First-principles data

tetragonal AgK3Cs2O2Te (P-4m2) / MS2 (remark: doubtful: it includes the strain energy of another functional's geometry) / formation energy per atom: -0.97 eV/atom
monoclinic gallium aluminum oxide (GaAl3O6) (Cm) / LDA (remark: doubtful: it includes the strain energy of another functional's geometry) / formation energy per atom: -3.13 eV/atom
trigonal indium gallium aluminum antimonide (In2GaAlSb4) (P3m1) / PBEsol / formation energy per atom: -0.07 eV/atom
TiTaNbCo9 (P4mm) / LDA (remark: doubtful: it includes the strain energy of another functional's geometry) / formation energy per atom: -0.32 eV/atom
tetragonal hafnium copper zinc silicide (Hf2CuZnSi4) (P-4m2) / PBEsol / formation energy per atom: -0.53 eV/atom
hexagonal tantalum telluride (TaTe2) (P63/mmc) / PBE+D3(BJ) / formation energy per atom: -0.33 eV/atom
trigonal In8Te2Se3S3 (P3m1) / PBEsol+D3(BJ) / formation energy per atom: -0.42 eV/atom
orthorhombic manganese aluminum silicide (Mn2Al3Si2) (Pnma) / PBE / formation energy per atom: -0.18 eV/atom